crystal & system & theory & remark & apparent activation energy relative to the separated reactants [eV] & transition-state energy relative to the adsorbed state [eV] & shift of the transition-state energy by the inhibitor, inhibited less uninhibited surface, each at its best site [eV] & reaction energy before product desorption, relative to the separated reactants [eV] \\
\hline
bare W(110) slab & reaction ZrCp(NMe2)3 → C11H22N3Zr* + H* (by C-H scission; ZrCp(NMe2)3 = (cyclopentadienyl)tris(dimethylamido)zirconium) at a full inhibitor layer of aniline (bound by aniline → C6H6N* + ½ H2; 2.7 per nm²), less one molecule per cell,, 1.48 nm² cell & r2SCAN+rVV10 & not checked against measurements & -0.96 & 0.81 & 2.56 & -1.92 \\